Simulation summary

Al(CH3)2F_ads → Al(CH3)2_ads + F_ads on aluminum-terminated NiAl(100) by rev-vdW-DF2 -> r(Al···F) of the scissile bond in the transition structure 3.29 angstrom, rigid-slab imaginary frequency at the first-order saddle point, given as a positive number 50 cm^-1, ZPE difference between transition state and initial state -0.03 eV